Computed values

| crystal | symmetry | theory | remark | highest zone-center phonon frequency [cm-1] |
|---|---|---|---|---|
| La₄Ni₈CuAgSb₆ | I4̄2m | SevenNet-0 (machine-learned potential) | without LO-TO splitting | 235 |
| SrCu₂GeSe₄ | I4̄2m | SevenNet-l3i5 (machine-learned potential) | without LO-TO splitting | 254 |